Simulation summary

gas-phase reaction SeEt2 + H2O → SeEt(OH) + C2H6 / CCSD(T)//PBE0-D3(BJ) (remark: not checked against measurements; the barrier from the reactants' complex may be much higher) / Δ‡H (one step, 298 K, from separated reactants): 363.0 kJ/mol
gas-phase reaction Al(MeCp)I2 → AlHI2 + cyclo[C(CH2)CHCHCHCH] / optB88-vdW//PBE0-D3(BJ) (remark: the same calculation in ωB97M-V missed its lab check on main-group barriers; the saddle lies below the separated products; a bond opens before this saddle, over an unknown barrier) / single-step activation enthalpy at 298 K: 162.3 kJ/mol
gas-phase reaction InI3 + HF → InFI2 + HI / PBE0-D3(BJ)//ωB97M-V (remark: not checked against measurements; the saddle lies below the separated products; the barrier from the reactants' complex may be much higher) / Δ‡H (one step, 298 K, from separated reactants): 47.2 kJ/mol
gas-phase reaction CoF2 + H2 → CoHF + HF / ωB97M-V//PBE0-D3(BJ) (remark: not checked against measurements; the saddle lies below the separated products; oxidative addition wasn't searched) / Δ‡H (one step, 298 K, from separated reactants): 92.5 kJ/mol / single-step Gibbs energy of the transition state relative to separated reactants at 298 K and 1 bar: 119 kJ/mol / single-step Gibbs energy of the transition state relative to separated reactants at 500 K and 1 bar: 138 kJ/mol / single-step Gibbs energy of the transition state relative to separated reactants at 700 K and 1 bar: 159 kJ/mol
the gas-phase reaction SiCl(CH3)3 + cyclo[NHSiH2NHSiH2] → Si(CH3)3(cyclo[NSiH2NHSiH2]) + HCl, second reactant: a molecular model of a silazane ring of two Si; surface modeled: silicon nitride / PBE0-D3(BJ)//ωB97X-D3(BJ) (remark: not checked against measurements; a structure keeps a stray imaginary mode) / enthalpy of the singlet transition state relative to the separated reactants at 298 K: 101.7 kJ/mol
TaF₅ + SiH₂I₂ → TaF₄I + SiH₂FI (gas-phase ligand exchange) / PBE0-D3(BJ)//ωB97X-D3(BJ) (remark: not checked against measurements) / enthalpy of the singlet transition state relative to the separated reactants at 298 K: 43.4 kJ/mol
abstraction reaction SiH₂Cl₂ + H → SiH₂Cl + HCl in the gas phase / ωB97M-V//ωB97X-D3(BJ) (remark: this method missed its lab check on activation energies; part of the path wasn't followed, so the barrier may be higher) / ΔH‡ (298 K, doublet path, vs. separated reactants): 54.3 kJ/mol
oxidative addition MoI₄(g) + HCl(g) → MoHClI₄(g) / ωB97M-V//ωB97X-D3(BJ) (remark: this method missed its lab check on activation energies) / enthalpy of the singlet transition state relative to the separated reactants at 298 K: 149.5 kJ/mol
gas-phase reaction P(NMe2)3 + HF → PF(NMe2)2 + HNMe2 / PBE0-D3(BJ) (remark: not checked against measurements; the barrier from the reactants' complex may be much higher) / Δ‡H (one step, 298 K, from separated reactants): 62.7 kJ/mol / single-step activation entropy from isolated reactants at T = 298 K, p = 1 bar: -147 J/(mol K)
gas-phase silylation WH2Cp2 + SiH4 → WH2(SiH3)Cp + CpH / ωB97M-V//ωB97X-D3(BJ) (remark: not checked against measurements; the saddle lies below the separated products; part of the path wasn't followed, so the barrier may be higher; strong spin-orbit coupling is left out) / TS enthalpy relative to isolated reactants (triplet surface, T = 298 K): 249.1 kJ/mol
gas-phase reaction SnMe3(NEtMe) → SnMe3(NHMe) + C2H4 / PBE0-D3(BJ) (remark: not checked against measurements) / single-step enthalpy barrier at 298 K: 242.2 kJ/mol / entropy change from reactants to transition state at 298 K and 1 bar, one step: 8 J/(mol K)
gas-phase abstraction pathway from MoF₆ + CH₃ to MoF₅ + CH₃F / CCSD(T)//ωB97X-D3(BJ) (remark: the same calculation in ωB97M-V missed its lab check on activation energies; its basis overbinds saddles with such heavy atoms, so the barrier is probably too low) / ΔH‡ (298 K, doublet path, vs. separated reactants): 55.4 kJ/mol
the gas-phase reaction AlH2(OEt) → AlH + EtOH / ωB97M(2)//PBE0-D3(BJ) (remark: not checked against measurements) / single-step enthalpy barrier at 298 K: 300.1 kJ/mol
gas-phase reaction AlH3 + H2S → AlH2(SH) + H2 / CCSD(T)//PBE0-D3(BJ) (remark: not checked against measurements; the barrier from the reactants' complex may be much higher) / Δ‡H (one step, 298 K, from separated reactants): 5.8 kJ/mol
gas-phase reaction Se(OiPr)2 + NH3 → Se(NH2)(OiPr) + iPrOH / ωB97M(2)//ωB97M-V (remark: not checked against measurements; the barrier from the reactants' complex may be much higher) / Δ‡H (one step, 298 K, from separated reactants): 144.1 kJ/mol
the gas-phase reaction TeHI → Te + HI / ωB97M(2)//PBE0-D3(BJ) (remark: not checked against measurements; the products need a change of spin) / single-step enthalpy barrier at 298 K: 171.0 kJ/mol
gas-phase oxygen transfer Ir(acac) + N2O → IrO(acac) + N2, acac: acetylacetonate / ωB97M-V//ωB97X-D3(BJ) (remark: this method missed its lab check on activation energies; strong spin-orbit coupling is left out) / enthalpy of the singlet transition state relative to the separated reactants at 298 K: -59.5 kJ/mol
the gas-phase reaction GeMe3(NHiPr) → GeMe3(NH2) + propene / ωB97M-V//PBE0-D3(BJ) (remark: not checked against measurements) / single-step enthalpy barrier at 298 K: 267.0 kJ/mol / Gibbs free energy of activation at 298 K and 1 bar (one step): 268 kJ/mol / Gibbs free energy of activation at 500 K and 1 bar (one step): 269 kJ/mol / Gibbs free energy of activation at 700 K and 1 bar (one step): 270 kJ/mol
gas-phase reaction Si(CH3)3(OCH(CH2N(CH3)2)(CH3)) → CH3CHCHN(CH3)CH3 + Si(CH3)3(OH) / rev-vdW-DF2//PBE0-D3(BJ) (remark: the same calculation in ωB97M-V missed its lab check on main-group barriers) / single-step activation enthalpy at 298 K: 221.5 kJ/mol
Hf(N(CH₃)₂)3(SiH₃) + HN(CH₃)₂ product channel of the gas-phase Hf(N(CH₃)₂)4 + SiH₄ reaction / PW6B95-D3(BJ)//ωB97X-D3(BJ) (remark: not checked against measurements) / enthalpy of the singlet transition state relative to the separated reactants at 298 K: 101.1 kJ/mol
gas-phase reaction ZrEt4 + H2O → ZrEt3(OH) + C2H6 / ωB97M-V//PBE0-D3(BJ) (remark: not checked against measurements; the reactants first form a complex; the barrier from the reactants' complex may be much higher) / Δ‡H (one step, 298 K, from separated reactants): -26.2 kJ/mol / single-step Gibbs energy of the transition state relative to separated reactants at 298 K and 1 bar: 28 kJ/mol / single-step Gibbs energy of the transition state relative to separated reactants at 500 K and 1 bar: 63 kJ/mol / single-step Gibbs energy of the transition state relative to separated reactants at 700 K and 1 bar: 97 kJ/mol
oxidative addition Ni(CO)₃(g) + CH₃CH₂I(g) → Ni(C₂H₅)I(CO)₃(g) / r²SCAN-D4//ωB97X-D3(BJ) (remark: the same calculation in ωB97M-V missed its lab check on activation energies; backside and radical paths weren't searched) / enthalpy of the singlet transition state relative to the separated reactants at 298 K: 67.7 kJ/mol
the gas-phase reaction MoCl4 + H2 → MoHCl3 + HCl / PBE0-D3(BJ) (remark: not checked against measurements; oxidative addition wasn't searched) / Δ‡H (one step, 298 K, from separated reactants): 116.3 kJ/mol / single-step activation entropy from isolated reactants at T = 298 K, p = 1 bar: -103 J/(mol K)
SiH₃CH₃ + HCl → SiH₃Cl + CH₄ (gas-phase protonolysis) / ωB97M-V//ωB97X-D3(BJ) (remark: this method missed its lab check on activation energies) / enthalpy of the singlet transition state relative to the separated reactants at 298 K: 166.2 kJ/mol
gas-phase reaction HN(CH3)2 + SiH(OSiH3)3 → H2 + Si(OSiH3)3(N(CH3)2), second reactant: a molecular model of a hydride; surface modeled: silica / PW6B95-D3(BJ)//ωB97X-D3(BJ) (remark: not checked against measurements) / enthalpy of the singlet transition state relative to the separated reactants at 298 K: 103.5 kJ/mol
gas-phase reaction Sc(MeCp)3 → Sc(cyclo[C(CH2)CHCHCHCH])(MeCp) + MeCpH, MeCpH: 1-methylcyclopentadiene / r²SCAN+rVV10//PBE0-D3(BJ) (remark: the same calculation in ωB97M-V missed its lab check on main-group barriers; the saddle lies below the separated products; a bond opens before this saddle, over an unknown barrier) / single-step activation enthalpy at 298 K: 148.0 kJ/mol
gas-phase abstraction Ru(C2H5)Cp(CO)2 + H → Ru(CH3CH)Cp(CO)2 + H2 / PW6B95-D3(BJ)//ωB97X-D3(BJ) (remark: the same calculation in ωB97M-V missed its lab check on activation energies) / ΔH‡ (298 K, doublet path, vs. separated reactants): 5.9 kJ/mol
gas-phase reaction SiMe2Cl2 + NH3 → SiMeCl2(NH2) + CH4 / ωB97M(2)//PBE0-D3(BJ) (remark: not checked against measurements; the barrier from the reactants' complex may be much higher) / Δ‡H (one step, 298 K, from separated reactants): 206.8 kJ/mol
gas-phase reaction TaO(OiPr)3 → Ta(O)H(OiPr)2 + Me2CO / r²SCAN-D4//PBE0-D3(BJ) (remark: not checked against measurements; the saddle lies below the separated products) / single-step enthalpy barrier at 298 K: 179.9 kJ/mol
gas-phase reaction SeH(NEtMe) → Se + HNEtMe / r²SCAN-D4//PBE0-D3(BJ) (remark: not checked against measurements; the saddle lies below the separated products; the products need a change of spin) / single-step enthalpy barrier at 298 K: 126.5 kJ/mol
gas-phase reaction SnCl3(OEt) → SnHCl3 + MeCHO / CCSD(T)//PBE0-D3(BJ) (remark: not checked against measurements) / single-step enthalpy barrier at 298 K: 211.5 kJ/mol
gas-phase reaction NbBr5 + H2O → NbBr4(OH) + HBr / r²SCAN-D4//PBE0-D3(BJ) (remark: not checked against measurements; the barrier from the reactants' complex may be much higher) / Δ‡H (one step, 298 K, from separated reactants): 8.5 kJ/mol